Simulation summary

Within HSEsol, MgSc4Al5 (space group P4/mmm) is found to have a calculated bandgap of 0.00 eV.
pyrite-type rhodium(IV) oxide was studied in HSE06, where its calculated bandgap equals 0.00 eV.
the CPSc3 (110) surface (space group Cmcm, #63) (6.6 Å thick film) was studied in HSE06, where its calculated bandgap equals 0.00 eV.
Within LDA, the Ag2CaF8Zn (010) surface (space group C2/m, #12) (10.3 Å thick film) is found to have a calculated bandgap of 0.00 eV.